{"formula": "P-4m2 GaAlAs₂ doped with 1.4×10²¹ cm⁻³ C (6.25% of the As sites)", "case": "ordered alloy phase, periodic dopants in the neutral charge state, undoped r2SCAN lattice vectors, spin-orbit effects omitted", "xc": "HSE06 on r²SCAN geometries", "remark": "not checked against measurements", "shift of the valence band edge on doping (aligned at the host's cores) [eV]": 0.119, "spectral weight kept by the valence band edge [%]": 96, "share of the valence band edge on C [%]": 3.2, "shift of the conduction band edge on doping (aligned at the host's cores) [eV]": 0.025, "spectral weight kept by the conduction band edge [%]": 96, "share of the conduction band edge on C [%]": 1.9}
{"formula": "Al-site-doped AlP (F-43m) with 3.8×10²⁰ Si atoms per cm³ (1.56% of that sublattice)", "case": "periodically doped with neutral impurities, r2SCAN cell parameters from before doping, excluding SOC", "xc": "LAK on r²SCAN geometries", "remark": "not checked against measurements", "shift of the valence band edge on doping (aligned at the host's cores) [eV]": -0.013, "spectral weight kept by the valence band edge [%]": 98, "share of the valence band edge on Si [%]": 0.1, "shift of the conduction band edge on doping (aligned at the host's cores) [eV]": -0.042, "spectral weight kept by the conduction band edge [%]": 97, "share of the conduction band edge on Si [%]": 3.0}
{"formula": "2H-MoS₂ (space group P63/mmc) with Sb replacing 2.08% of the S atoms (7.7×10²⁰ cm⁻³)", "case": "layered bulk crystal, periodic neutral dopants, pristine r2SCAN+rVV10 cell, no SOC", "xc": "HSE06 on r²SCAN+rVV10 geometries", "remark": "not checked against measurements; its carriers are neither clearly free nor bound", "shift of the valence band edge on doping (aligned at the host's cores) [eV]": 0.123, "spectral weight kept by the valence band edge [%]": 96, "share of the valence band edge on Sb [%]": 2.9, "shift of the conduction band edge on doping (aligned at the host's cores) [eV]": 0.003, "spectral weight kept by the conduction band edge [%]": 97, "share of the conduction band edge on Sb [%]": 1.0}
{"formula": "zirconium-doped c-SrTiO₃ (Pm-3m) (Zr on 6.25% of Ti sites, 1.0×10²¹ Zr atoms per cm³)", "case": "periodically doped with neutral impurities, r2SCAN cell parameters from before doping, excluding SOC", "xc": "DFT (r2SCAN)", "remark": "not checked against measurements; forms that distort the whole host were lower", "shift of the valence band edge on doping (aligned at the host's cores) [eV]": -0.026, "spectral weight kept by the valence band edge [%]": 100, "share of the valence band edge on Zr [%]": 0.0, "shift of the conduction band edge on doping (aligned at the host's cores) [eV]": 0.039, "spectral weight kept by the conduction band edge [%]": 88, "share of the conduction band edge on Zr [%]": 0.8}